Calculated properties

Crystal & Space group & Method & J$_s$ [T] & E(lowest non-FM order) − E(FM) [meV per magnetic atom] \\
\hline
copper cobalt oxide (CuCo$_3$O$_4$) & No. 11 & r2SCAN+U & 0.00 & -60 \\